First-principles data

clean W(110), reaction Mo(CO)6 → Mo(CO)5* + CO* at a full inhibitor layer of 2,2,6,6-tetramethyl-3,5-heptanedione (enol) (bound by Hthd → C11H19O2* + ½ H2; 1.3 per nm²), less one molecule per cell,, in-plane cell area 1.48 nm², pressure of the gas 10 Pa | transition-state theory on rev-vdW-DF2//r2SCAN+rVV10 (remark: not checked against measurements; an upper limit; with estimated vibrations) | log10 of the reactive uptake coefficient at 250 °C: 0.0
methylated amorphous SiO2 as a model for SiOCH, with 2.8 Si–CH3 nm⁻² and 1.4 OH nm⁻², reaction O-H* + Zr(NMe2)4 → O-Zr(NMe2)3* + HNMe2 (Zr(NMe2)4 = tetrakis(dimethylamido)zirconium), in-plane cell area 1.45 nm², pressure of the gas 10 Pa | transition-state theory on ωB97M-V//r2SCAN+rVV10 (remark: r2SCAN+rVV10 missed its lab check on sticking probabilities; an upper limit; no saddle was found; one patch of a glass that a learned potential made; the slab may have a lower form) | log10 of the reactive uptake coefficient at 250 °C: 0.0